{"compound": "interstitial fluorine at an asymmetric 70° grain boundary in hexagonal close-packed ruthenium, boundary planes (10 -6 -4 1)/(8 -6 -2 -9)", "system": "site ranked 57 of 79 by stability with a machine-learned interatomic potential (1 = most stable), 0.99 solute atoms/nm²", "method": "DFT-r2SCAN", "remark": "it moved off that site as it relaxed", "closest F-Ru approach [angstrom]": 2.04, "Bader-analysis charge state of the fluorine solute (negative = electrons gained) [e]": -0.72, "Voronoi cell volume of the F solute [Å^3]": 12.4}